[transition-state theory on rev-vdW-DF2//r²SCAN+rVV10 (no better than guessing on published processes)] surface pair a-Si3N4 (NH2 at 4.3 nm⁻², NH at 4.3 nm⁻²) versus a-SiO2 (OH at 4.1 nm⁻²), initial uptake of bis(2,4-dimethylpentadienyl)ruthenium with no inhibitor, precursor pressure of 10 Pa (remark: this method missed its lab check on sticking probabilities; first steps on ideal surfaces, not a film's selectivity; one patch of a glass that a learned potential made; the slab has a lower form; this approach missed its lab check on selectivity; uptake on SiO2 is rough): log10 of the Si3N4/SiO2 uptake rate ratio at 150 °C = -3.5, log10 of the Si3N4/SiO2 uptake rate ratio at 250 °C = -1.9, log10 of the Si3N4/SiO2 uptake rate ratio at 350 °C = -1.3